DFT results

With r²SCAN, we obtain for CoHfSi in Pnma, No. 62 (applied [001]–[100] shear of +1.8%) a nearest-neighbor distance averaged over all atoms of 2.440 angstrom, a shortest Co–neighbor distance in the first coordination shell of 2.311 angstrom and a distance from Co to its farthest first-shell neighbor of 2.461 angstrom.
Calculations on Cu2O3Sr in Cmmm, No. 65 (applied [001]–[010] shear of +3.6%) with r²SCAN yield a nearest-neighbor distance averaged over all atoms of 2.014 angstrom, a shortest O–neighbor distance in the first coordination shell of 1.895 angstrom and a distance from O to its farthest first-shell neighbor of 1.967 angstrom.
With PBEsol, we obtain for Co7Ni5 in Pmm2, No. 25 (uniaxial ε_[001] = +3%, ε⊥ = 0) a nearest-neighbor distance averaged over all atoms of 2.441 angstrom, a shortest Ni–neighbor distance in the first coordination shell of 2.445 angstrom and a distance from Ni to its farthest first-shell neighbor of 2.511 angstrom.
Calculations on RbPbBi in P63mc (+3% biaxial strain in the (11-20) plane, other dimensions held) with HSE06 yield a nearest-neighbor distance averaged over all atoms of 3.326 angstrom, a shortest Bi–neighbor distance in the first coordination shell of 3.103 angstrom and a distance from Bi to its farthest first-shell neighbor of 3.134 angstrom.
With r2SCAN+D3(BJ), we obtain for Al2GeMgO6 in P-3m1, No. 164 (in the MgAl2SnO6 lattice) a nearest-neighbor distance averaged over all atoms of 1.855 angstrom and an average nearest-neighbor distance at the 6-coordinate Ge site of 1.986 angstrom.
With r²SCAN, we obtain for B20 AlPt (uniaxial ε_[001] = -2.4%, ε⊥ = 0) a nearest-neighbor distance averaged over all atoms of 2.554 angstrom, a shortest Pt–neighbor distance in the first coordination shell of 2.554 angstrom and a distance from Pt to its farthest first-shell neighbor of 2.608 angstrom.
Calculations on AuCuHf2Sc4 in Pmmm, No. 47 (applied [010]–[001] shear of +1.5%) with r²SCAN yield a nearest-neighbor distance averaged over all atoms of 2.944 angstrom, a shortest Au–neighbor distance in the first coordination shell of 2.885 angstrom and a distance from Au to its farthest first-shell neighbor of 3.203 angstrom.
Calculations on CdGeILa in R-3m, No. 166 (in the LaZnGeI lattice) with r2SCAN+D3(BJ) yield a nearest-neighbor distance averaged over all atoms of 2.890 angstrom and an average nearest-neighbor distance at the 4-coordinate Cd site of 2.703 angstrom.
With PBEsol, we obtain for Cu8Ta in I4/mmm, No. 139 (in the TaCo8 lattice) a nearest-neighbor distance averaged over all atoms of 2.437 angstrom and an average nearest-neighbor distance at the 12-coordinate Cu site of 2.491 angstrom.
With PBEsol, we obtain for Ge2Mn2U in I4/mmm, No. 139 ((001)-plane biaxial strain: +3.6%, cell clamped out of plane) a nearest-neighbor distance averaged over all atoms of 2.567 angstrom, a shortest Mn–neighbor distance in the first coordination shell of 2.434 angstrom and a distance from Mn to its farthest first-shell neighbor of 2.434 angstrom.
Calculations on Pt2S6V in C2/m, No. 12 (in the Pt2TaS6 lattice) with rVV10 yield a nearest-neighbor distance averaged over all atoms of 2.426 angstrom and an average nearest-neighbor distance at the 6-coordinate V site of 2.432 angstrom.
With r²SCAN, we obtain for Ba2Cd4InSi3 in P-4m2, No. 115 (in the Ba2Ag4InSi3 lattice) a nearest-neighbor distance averaged over all atoms of 2.796 angstrom and an average Cd-site bond length (first coordination sphere) of 2.708 angstrom.
With r²SCAN, we obtain for a freestanding sheet of HfS2Se2Ta (+1.2% equibiaxial in-plane strain) a nearest-neighbor distance averaged over all atoms of 2.537 angstrom, a vertical distance between the top and bottom atoms of 3.240 angstrom, a shortest Hf–neighbor distance in the first coordination shell of 2.542 angstrom and a distance from Hf to its farthest first-shell neighbor of 2.669 angstrom.
With r²SCAN, we obtain for CuNb4Te8 in F-43m, No. 216 (in the V4CuTe8 lattice) a nearest-neighbor distance averaged over all atoms of 2.641 angstrom and an average nearest-neighbor distance at the 6-coordinate Nb site of 2.822 angstrom.
With r²SCAN, we obtain for CdSSeSn in P2/m, No. 10 ((001)-plane biaxial strain: -2.4%, cell clamped out of plane) a nearest-neighbor distance averaged over all atoms of 2.794 angstrom, a shortest Cd–neighbor distance in the first coordination shell of 2.753 angstrom and a distance from Cd to its farthest first-shell neighbor of 2.807 angstrom.
Calculations on AsCuSe4 in C2/m, No. 12 (applied [100]–[010] shear of +1.8%) with PBEsol yield a nearest-neighbor distance averaged over all atoms of 2.525 angstrom, a shortest Cu–neighbor distance in the first coordination shell of 2.498 angstrom and a distance from Cu to its farthest first-shell neighbor of 2.547 angstrom.